monolayer HfS2 on a polar monolayer of CuGaP2Se6, √3×√3 on 1×1 cells, rotated by 30°, the polar layer strained to fit, as the polar layer's dipole switches from away from HfS2 to toward it by rev-vdW-DF2 (remark: not checked against measurements; sensitive to the choice of valence shells) → change in energy -0.67 meV/Å²
MoN (Pnma), F migration by the interstitial mechanism, at the highest saddle for diffusion within the (100) plane, F next to 2 Mo and 4 N, host N displaced off the lattice sites by r2SCAN → Bader charge of F -0.74 e, Bader volume of F 7.1 Å³